| Crystal | Symmetry | Case | Functional | Volume [Å³/atom] |
|---|---|---|---|---|
| Ga3Ni3Ru2FeMn3 | Imm2, orthorhombic | - | PET-OMat-S (machine-learned potential) | 12.6 |
| ZrSi5C6 | R3, rhombohedral | - | PET-OMAD-S (machine-learned potential) | 11.2 |
| Al9Nb2Ti | Fmmm, orthorhombic | under 7.5 GPa | DFT (PBEsol) | 14.8 |
| AuPtBa2 | Amm2, orthorhombic | - | DFT (PBEsol) | 29.9 |